With r²SCAN+rVV10, we obtain for an isolated slab with 6 metal-atom layers built from bulk P21/c HfO2 in the (-111) orientation (with 2 H2O taken up on each face, doped with 1 Al for Hf and 1 interstitial H per 44 Å² cell, dopants in the second cation layer) (remark: not checked against measurements; sensitive to the arrangement of H) a change on doping in the vacuum-level step (face near the dopants minus far face) of -0.13 eV. With PBEsol on r²SCAN+rVV10 geometries, we obtain for a freestanding (001)-oriented HfO2 thin film 6 cation layers thick, cut from the ferroelectric orthorhombic Pca2_1 phase (polar axis along c, 1×2 cell of 52 Å² with 1 Be on Hf sites in the middle layers, 1 O vacancy, and 2 each of OH⁻ added on the positive face and H⁺ on the negative face) (remark: not checked against measurements; includes a rearrangement of a face; sensitive to the arrangement of H; its sign can depend on which middle layer the dopants took) a change on doping in the vacuum-level step (polarization's positive face minus polarization's negative face) of -1.60 eV. With r²SCAN on r²SCAN+rVV10 geometries, we obtain for a free-standing (101) film of 6 cation layers cut from tetragonal (P42/nmc) HfO2 (indexed on a 3.6 × 3.6 × 5.2 Å cell, with 2 H2O taken up on each face, doped with 1 Ti for Hf per 45 Å² cell, dopants in the middle layers) (remark: not checked against measurements; sensitive to the arrangement of H; its sign can depend on which middle layer the dopants took) a change on doping in the vacuum-level step (face with the higher vacuum level before doping minus face with the lower vacuum level before doping) of -0.35 eV. Calculations on a freestanding (111)-oriented HfO2 thin film 6 cation layers thick, cut from the ferroelectric orthorhombic Pca2_1 phase (polar axis ∥ c, per 1×2 cell of 90 Å²: 2 OH⁻ on the positive face, 2 H⁺ on the negative face, 2 La-for-Hf substitutions, 1 O vacancy, with La in the surface cation layer at the negative end of the polarization) with LDA on r²SCAN+rVV10 geometries (remark: not checked against measurements; includes a lasting rearrangement of the host; sensitive to the arrangement of H) yield a change on doping in the vacuum-level step (polarization's positive face minus polarization's negative face) of 0.59 eV. With r²SCAN+rVV10, we obtain for a freestanding (010)-oriented HfO2 thin film 6 cation layers thick, cut from the ferroelectric orthorhombic Pca2_1 phase (polar axis c, 2×1 cell, bare, doped with 2 N for O and 1 O vacancy per 53 Å² cell, dopants in the middle layers) (remark: not checked against measurements; the doped film is only metastable; includes a rearrangement of a face; its sign can depend on which middle layer the dopants took) a change on doping in the vacuum-level step (face with the higher vacuum level before doping minus face with the lower vacuum level before doping) of -0.02 eV. With r²SCAN+rVV10, we obtain for a freestanding (111)-oriented Hf0.5Zr0.5O2 thin film 6 cation layers thick, cut from the ferroelectric orthorhombic Pca2_1 phase (polar axis c, Hf and Zr in alternate planes, with 1 × (OH⁻ added on the positive face and H⁺ added on the negative face), doped with 1 Ge for Hf per 45 Å² cell, dopants in the middle layers) (remark: not checked against measurements; sensitive to the arrangement of H; its sign can depend on which middle layer the dopants took) a change on doping in the vacuum-level step (polarization's positive face minus polarization's negative face) of 0.27 eV. With r²SCAN+rVV10, we obtain for a free-standing (001) film of 6 cation layers cut from polar orthorhombic (Pca21) Hf0.5Zr0.5O2 (polar axis c, Hf and Zr in alternate planes, 1×2 cell, with 2 × (OH⁻ added on the positive face and H⁺ added on the negative face), doped with 1 Ta for Hf and 1 N for O per 53 Å² cell, dopants in the middle layers) (remark: not checked against measurements; sensitive to the arrangement of H; its sign can depend on which middle layer the dopants took) a change on doping in the vacuum-level step (polarization's positive face minus polarization's negative face) of -0.06 eV.